PBEsol predicts that ZnHg₂Pb₃S₆ in #156 has a calculated electronic band gap of 0.53 eV.